Formula & Symmetry & Functional & Formation energy [eV per atom] & experiment \\
\hline
Sc2Cu2Bi & P4/mbm & r2SCAN meta-GGA & -0.38 & - \\
Ca2PdGa3Al4 & P-4m2 & r2SCAN meta-GGA & -0.50 & - \\
Y$_8$As$_3$PSe$_4$ & #166 & r2SCAN meta-GGA & -2.00 & - \\
Fe$_5$GaAl$_4$ & #123 & r2SCAN meta-GGA & -0.22 & - \\
Rb$_2$GeOSe$_2$ & #12 & r2SCAN+rVV10 & -1.34 & - \\
IrPtB & #43 & r2SCAN meta-GGA & -0.25 & - \\
Ti$_6$Mn$_5$Au & #71 & r2SCAN meta-GGA & -0.18 & - \\
FrRb3Na2Bi2 & P3m1 & r2SCAN+rVV10 & -0.49 & - \\
FrTiPo$_2$ & #15 & r2SCAN+rVV10 & -0.81 & - \\
Tb$_2$Fe$_{17}$C$_3$ & #166 & r2SCAN meta-GGA & -0.06 & - \\
Cd$_2$SnS$_4$ & #82 & r2SCAN+rVV10 & -0.63 & - \\
ScNi8Au3 & R3m & r2SCAN meta-GGA & -0.11 & - \\
Li$_2$MnPtO$_6$ & #5 & r2SCAN meta-GGA & -1.38 & - \\
CaY$_2$Mg$_5$ & #139 & r2SCAN meta-GGA & -0.07 & - \\
Cu$_2$Al & #139 & r2SCAN meta-GGA & -0.22 & Cu2Al (γ): formation enthalpy -68.9 kJ/mol \\
Ba$_2$Fe$_2$P$_2$N & #12 & r2SCAN meta-GGA & -0.91 & - \\